Simulation summary

| formula | case | theory | remark | peak total electron-impact ionization cross section [Å²] |
|---|---|---|---|---|
| gaseous SnH2Br | name: bromodihydridotin | binary-encounter-Bethe (BEB) theory on G0W0 levels//ωB97X-D3(BJ) | this method missed its lab check | 9.80 |